Computed values

| crystal | symmetry | method | volume [Å3/atom] |
|---|---|---|---|
| orthorhombic Cu3GaO6 | No. 65 | r²SCAN | 9.8 |
| tetragonal SeTaTi | No. 129 | vdW-DF-cx | 18.2 |